Crystal; Case; Method; Remark; Result
fluorine-terminated silicon (111) with one Si-F bond per top-layer atom; "etch step (*Si)SiF3 + H2O(g) → *SiH + SiF3(OH)(g) (H2O breaking the last Si-Si back bond; once the site has reacted with 2 F2), 1.15 nm² cell"; r2SCAN+rVV10; "an adsorbed atom starts beneath the surface; its k-points omit Γ, so the gap may be too wide; may include the relief of strain in an etched pit; other bonds change too"; computed thin-slab band gap including surface states after the reaction step and removal of any gaseous product 1.47 eV
SiO2 (amorphous, OH surface density 4.1/nm²); "etch step (*O)2SiF2 + PF5(g) → (*O)SiF3 + *OPF4 (PF5 breaking the Si-O back bond; once the site has reacted with 1 HF), at the Si that starts bonded to F at 1.57, F at 1.58, O at 1.59 and O at 1.61 Å, whose 1.59 Å bond breaks, 1.45 nm² cell"; HSE06-D3(BJ)//r2SCAN+rVV10; "one patch of a glass that a learned potential made; one site of one small amorphous model; the surface is metastable, as it has a lower form"; "computed pre-reaction bandgap of the thin slab with surface states 7.41 eV; slab HOMO energy vs. vacuum before the reaction step -8.98 eV; lowest unoccupied orbital energy of the initial slab on the absolute vacuum scale -1.57 eV; computed E_g of the thin slab at the TS, surface states included 7.37 eV; computed E_gap (thin slab, incl. surface states, products adsorbed) 7.56 eV"
β-Si3N4(0001) with NH2 and NH coverages of 6.0 and 6.0 nm⁻²; "etch step (*N)2GeF2 + HCl(g) → (*N)GeClF2 + *NH (HCl breaking the Ge-N back bond; once the site has reacted with 1 HF; Ge in place of the reacting Si atom; the site also has a dative bond to *NH2), 1.50 nm² cell"; HSE06-D3(BJ)//r2SCAN+rVV10; -; "computed pre-reaction bandgap of the thin slab with surface states 4.49 eV; slab HOMO energy vs. vacuum before the reaction step -5.33 eV; lowest unoccupied orbital energy of the initial slab on the absolute vacuum scale -0.84 eV"
H-Ge(100) surface (2×1, 1 H on each dimer atom); etch step (*Ge)2(*GeH)GeH + H2O(g) + NH3(g) → (*Ge)2(*GeH)Ge(OH) + H2(g) + NH3(g) (H2O replacing H, with NH3 as the proton's relay), 1.28 nm² cell; HSE06-D3(BJ)//r2SCAN+rVV10; its k-points omit Γ, so the gap may be too wide; "computed pre-reaction bandgap of the thin slab with surface states 1.74 eV; slab HOMO energy vs. vacuum before the reaction step -5.11 eV; lowest unoccupied orbital energy of the initial slab on the absolute vacuum scale -3.36 eV; computed E_g of the thin slab at the TS, surface states included 1.68 eV; computed thin-slab band gap including surface states after the reaction step and removal of any gaseous product 1.75 eV; highest occupied orbital energy ε_HOMO of the slab relative to E_vac (post-step, any volatile product removed) -5.14 eV"